{"formula": "Mg2Mn5STe6", "sg": "R3m", "case": "in the unit cell of Mg2Zn5STe6", "xc": "r²SCAN", "mean distance to the closest neighbouring atom [Å]": 2.619, "mean Mn-site bond distance (CN = 4) [Å]": 2.652}